| Formula | Symmetry | Case | Theory | Result |
|---|---|---|---|---|
| Cu₂Al₅ | I4/mmm | -0.75% biaxial strain parallel to (100) | DFT (PBEsol) | density of states within about 0.2 eV of the Fermi level 0.372 states/eV per atom; energy relative to the unstrained cell 1.059 meV/atom; mean in-plane stress, positive in tension -1.369 GPa |
| Pb3ZnTe4 | P-43m | - | r2SCAN meta-GGA | lattice constant a 6.981 Å; density 5.844 g/cm³; mean distance to the nearest neighbour 2.860 Å |
| VIrGe | P4̄2m | in the TaIrGe lattice | r2SCAN meta-GGA | elastic constant C44 66.43 GPa; Poisson's ratio (Hill average) 0.277; longitudinal speed of sound in a polycrystal 4.551 km/s; transverse speed of sound in a polycrystal 2.529 km/s; elastic Debye temperature 318.3 K |
| MnTiF6 | P-1 | - | PET-OMat-S (machine-learned potential) | volume 15.7 Å³ per atom |